First-principles data

Q: What does r2SCAN+rVV10 give for tris(acetylacetonato)iridium adsorbed on clean TiN (100) facet (lateral cell area: 1.78 nm²) (remark: not checked against measurements; the adsorbed molecule has a nearly broken bond)?
A: The molecular adsorption energy, E(surface + molecule) − E(surface) − E(molecule) is -3.85 eV.

Task: estimate the rev-vdW-DF2//r2SCAN+rVV10 result for the reaction O-H* + ZrCp(NMe2)3 → O-Zr(C5H5)(NMe2)2* + HNMe2 (ZrCp(NMe2)3 = (cyclopentadienyl)tris(dimethylamido)zirconium) at a full inhibitor layer of (dimethylamino)trimethylsilane (bound by SiMe3(NMe2) + H* → SiC3H9* + C2H7N; 2.5 per nm²), less one molecule per cell, on amorphous HfO2 with 6.7 OH per nm² (1.19 nm² cell) (remark: not checked against measurements; one patch of a glass that a learned potential made).
Answer: ΔE_rxn (separated reactants → adsorbed products) -0.79 eV

Q: What does transition-state theory on r2SCAN+rVV10 give for bis(cyclopentadienyl)cobalt adsorbed on a full inhibitor layer of acetylacetone (enol) (bound by Hacac → C5H7O2* + ½ H2; 2.5 per nm²), less one molecule per cell, on bare Ru(0001) surface (lateral cell area: 1.57 nm²) (remark: not checked against measurements; with estimated vibrations)?
A: The Arrhenius E_des for intact molecular desorption at 250 °C is 1.00 eV, the log₁₀ of the Arrhenius prefactor for desorption of the intact molecule, in s⁻¹, at 250 °C is 16.5, the log10 of the rate coefficient for molecular desorption in s⁻¹ at 150 °C is 4.5, the log10 of the rate coefficient for molecular desorption in s⁻¹ at 250 °C is 6.8 and the log10 of the rate coefficient for molecular desorption in s⁻¹ at 350 °C is 8.4.

Q: What does optB88-vdW//r2SCAN+rVV10 give for the reaction SiH2(NEt2)2 → SiH(NEt2)2* + H* (SiH2(NEt2)2 = bis(diethylamino)silane) at a full inhibitor layer of butanethiol (bound by BuSH → C4H9S* + ½ H2; 6.1 per nm²) on bare Cu(111) (1.48 nm² cell) (remark: not checked against measurements; a surface atom is drawn up, over an unknown barrier; from a constrained structure, not a true saddle; its electronic state is in doubt)?
A: The ΔE‡ relative to the separated reactants is 2.79 eV, the activation barrier from the adsorbed state is 3.49 eV and the ΔETS = ETS(with inhibitor) − ETS(without inhibitor), best site on each surface is 3.87 eV.

Task: estimate the transition-state theory on rev-vdW-DF2//r2SCAN+rVV10 result for methoxo(methyl)bis(methylcyclopentadienyl)hafnium adsorbed on alpha-cristobalite SiO2(101) with 4.9 surface hydroxyls per nm² present as single silanols (1.63 nm² supercell, gas pressure 10 Pa) (remark: not checked against measurements).
Answer: log10(equilibrium coverage) of the molecularly adsorbed species at 250 °C, as a fraction of sites and with reactions neglected -6.8

Task: estimate the r2SCAN+rVV10 result for the reaction HfCpCl3 → C5H4Cl3Hf* + H* (by C-H scission; HfCpCl3 = trichloro(cyclopentadienyl)hafnium) at a full inhibitor layer of aniline (bound by aniline → C6H6N* + ½ H2; 2.7 per nm²) on bare W(110) (1.48 nm² cell) (remark: not checked against measurements).
Answer: ΔE‡ relative to the separated reactants 0.64 eV, activation barrier from the adsorbed state 1.41 eV, ΔETS = ETS(with inhibitor) − ETS(without inhibitor), best site on each surface 3.54 eV and ΔE_rxn (separated reactants → adsorbed products) -0.19 eV